First-principles data

Si(100)-(2×1)-H phase with all dimers doubly occupied as H–Si–Si–H, band of the bend of SiH bonded to Ru and three Si (the lower in wavenumber of 2 such; one mode per cell) at the reacting site after the step Si-H* + RuCp2 → Si-Ru(C5H5)* + CpH, simulation cell of 1.2 nm² by DFT (PBEsol) (remark: the product may have lower forms) -> harmonic wavenumber 548 cm-1